Formula	System	Method	Remark	Result
gaseous SeI	name: selenium monoiodide	ωB97M-V//ωB97X-D3(BJ)	not checked against measurements	IP_vert 8.88 eV; adiabatic ionization energy (AIE) 8.84 eV; adiabatic electron affinity (EA_a) 2.44 eV
gaseous Ru(allyl)(CO)2	name: (allyl)dicarbonylruthenium	ωB97M-V//ωB97X-D3(BJ)	not checked against measurements	IP_vert 8.35 eV; adiabatic ionization energy (AIE) 7.23 eV; vertical EA 1.37 eV; adiabatic electron affinity (EA_a) 1.54 eV; anion vertical electron detachment energy (VEDE) 1.75 eV
gaseous FeCp(OH)	name: (cyclopentadienyl)(hydroxo)iron	ωB97M-V//ωB97X-D3(BJ)	not checked against measurements; spin-contaminated	IP_vert 8.15 eV
gaseous NiO2	name: nickel dioxide	B2GP-PLYP-D3(BJ)//ωB97X-D3(BJ)	not checked against measurements; a ground state's spin is unsure	IP_vert 10.39 eV; vertical EA 3.95 eV; adiabatic electron affinity (EA_a) 4.02 eV
gaseous SnFCl	name: chlorofluorotin	B2GP-PLYP-D3(BJ)//ωB97X-D3(BJ)	not checked against measurements	IP_vert 10.67 eV; adiabatic ionization energy (AIE) 10.46 eV; vertical EA 1.11 eV; adiabatic electron affinity (EA_a) 1.32 eV; anion vertical electron detachment energy (VEDE) 1.45 eV
gaseous IrCl(PF3)2	name: chlorobis(trifluorophosphine)iridium	r²SCAN-D4//ωB97X-D3(BJ)	not checked against measurements	IP_vert 9.19 eV; adiabatic ionization energy (AIE) 8.85 eV; vertical EA 1.57 eV; adiabatic electron affinity (EA_a) 2.31 eV; anion vertical electron detachment energy (VEDE) 2.93 eV
gaseous CoOF2	name: difluorooxocobalt	r²SCAN-D4//ωB97X-D3(BJ)	not checked against measurements; the double hybrid and the other functionals disagree	IP_vert 11.98 eV
gaseous AlBr3(py)	name: tribromo(pyridine)aluminium	r²SCAN-D4//ωB97X-D3(BJ)	not checked against measurements	IP_vert 9.02 eV; adiabatic ionization energy (AIE) 8.84 eV; vertical EA 1.05 eV; adiabatic electron affinity (EA_a) 1.56 eV; anion vertical electron detachment energy (VEDE) 1.82 eV
gaseous PO(OMe)2	name: dimethoxooxophosphorus	PBE0-D3(BJ)//ωB97X-D3(BJ)	not checked against measurements	IP_vert 8.85 eV; adiabatic ionization energy (AIE) 7.41 eV; vertical EA 1.04 eV; adiabatic electron affinity (EA_a) 2.12 eV; anion vertical electron detachment energy (VEDE) 3.04 eV
gaseous LuH	name: lutetium monohydride	r²SCAN-D4//ωB97X-D3(BJ)	not checked against measurements	IP_vert 6.53 eV; adiabatic ionization energy (AIE) 6.51 eV
gaseous Ir(OMe)2	name: dimethoxoiridium	B2GP-PLYP-D3(BJ)//ωB97X-D3(BJ)	not checked against measurements; a ground state's spin is unsure	IP_vert 8.04 eV; adiabatic ionization energy (AIE) 7.13 eV; vertical EA 1.07 eV; adiabatic electron affinity (EA_a) 1.62 eV
gaseous S(OH)(OiPr)	name: hydroxo(isopropoxo)sulfur	r²SCAN-D4//ωB97X-D3(BJ)	not checked against measurements	IP_vert 8.47 eV; adiabatic ionization energy (AIE) 7.87 eV; AEA (anion rearranges) 1.32 eV; anion VDE (rearranged anion structure) 1.98 eV